DFT results

formula & symmetry & case & functional & electron affinity χ [eV] \\
\hline
LiPoO2Br & P21/m & (010) surface, 6.1 Å film & BEEF-vdW & 3.53 \\